Calculations on Sr2Pt4Zn3Al (P-4m2) with PET-OMat-S (machine-learned potential) yield a stiffness matrix element C44 of 30.74 GPa and a VRH Poisson's ratio of 0.367.
Calculations on a (010)-cut slab of CNb2 (roughly 8 Å in thickness, outermost Nb sites occupied by Zr) with HSE06 yield an electron work function of 2.86 eV.
Calculations on a B atom occupying a N lattice site (BN) in Ge3NZr5 (P6_3/mcm) (1 out of 4) with r2SCAN yield a lattice constant a of 8.013 Å, a c lattice constant of 5.704 Å, a mean distance between the dopant and its 6 nearest neighbours of 2.384 Å and a ΔV_atom/V_atom of 1.217 %.
Calculations on a neutral vacancy on the Rh sublattice (VRh) in CrRh2Se4 (P-1) (supercell of 28 atoms) with EV93 yield a density of states within about 0.4 eV of the Fermi energy of 0.346 states/eV per atom, a spin polarisation near the Fermi level of 1.88 %, a total spin magnetic moment of the cell of 0.325 μB and a maximum local spin moment of 3.079 μB.